InNiPdY (F-43m)
functional: r²SCAN
unscreened Drude plasma energy: 5.42 eV
lowest plasmon energy: 12.63 eV
−Re(ε)/Im(ε) at a wavelength of 633 nm: 0.49
solar absorptance α_s (opaque): 35 %
luminous transmittance T_lum for a 10 nm thin film: 39 %
average interband ε₂ between 800 and 2500 nm: 34

LaAu3Ga4 (P4/mmm)
functional: r²SCAN
hyperbolic spectral bandwidth Δ(ħω): 0.00 eV
average interband ε₂ between 800 and 2500 nm: 34

NpO12Pa3Tl4 (Im-3m)
functional: r²SCAN
ΔH_f: -2.8 eV atom⁻¹

LiNaO7P2Zn (C2221)
functional: r²SCAN
calculated minimum direct energy gap: 5.11 eV

Fe4InSb12 (Im-3)
functional: r²SCAN
band center ε_5s − E_F of occupied Sb states: -9.31 eV
number of electrons in occupied 5p states per Sb atom: 3.3
band center ε_5p − E_F of occupied Sb states: -3.13 eV

In3Rh4Y (P4/mmm)
functional: r²SCAN
number of electrons in occupied 5p states per In atom: 2.0
band center ε_5p − E_F of occupied In states: -3.72 eV

Ge2HfO6 (C2/c)
functional: r²SCAN
number of electrons in occupied 5d states per Hf atom: 1.7
Hf 5d-band center vs. VBM (occupied states): -2.94 eV
number of electrons in occupied 4s states per Ge atom: 0.5
Ge 4s-band center vs. VBM (occupied states): -7.09 eV
number of electrons in occupied 4p states per Ge atom: 0.9
Ge 4p-band center vs. VBM (occupied states): -3.82 eV

AlFePu (C2/m)
functional: r²SCAN
V/N: 18 Å3/atom